First-principles data

When the reaction Ir(EtCp)* → Ir(cyclo[C(CH2CH2)CHCHCHCH])* + H* on Ir(100) is calculated with RPBE//rev-vdW-DF2 (remark: this method puts whole depositions too far uphill; an adsorbate's ring lies on the surface, and has nearly left its metal), the surface reaction energy ΔE, each adsorbate in its own cell is 0.32 eV.
When ZrI4* + H* → ZrI3* + HI* on Al-terminated D0₂₃-ZrAl3(110) is calculated with r2SCAN+rVV10//rev-vdW-DF2 (remark: this method puts whole depositions too far uphill), the surface reaction energy ΔE, each adsorbate in its own cell is 2.13 eV.
When conversion of the ring species cyclo[CCHCH(O)CHCH]* to cyclo[CCCHCH(O)CH]* with release of H* onto Rh(100) is calculated with r2SCAN+rVV10//rev-vdW-DF2 (remark: not checked against measurements), the surface reaction energy ΔE, each adsorbate in its own cell is 0.07 eV.